First-principles data

compound	system	theory	remark	result
bare Si(100) in the p(2×2) buckled-dimer reconstruction	surface Si atom (bonded to 3 Si, and to O of the adsorbate; 0.3 Å below the adsorbate-free surface's top heavy atom) beside reacted MoOCl4 (split into Cl2MoO (on Si) and 2 × Cl (on Si)), at a coverage of 0.85/nm²	r²SCAN+rVV10	other products may be lower	minimum bond distance r_min(Si–Si) 2.35 angstrom; length of the longest silicon–silicon bond 2.58 angstrom; interatomic distance of the Si-O bond (substrate to adsorbate) 1.71 angstrom
Ti(CH3)Cl3* on γ-TiAl(110) with Al termination	-	detailed balance with unit sticking on rev-vdW-DF2	this method missed its lab check on binding energies	log10 of the rate constant for desorption in s⁻¹ at 200 °C -5.6; log10 of the rate constant for desorption in s⁻¹ at 300 °C -1.4; log10 of the rate constant for desorption in s⁻¹ at 400 °C 1.5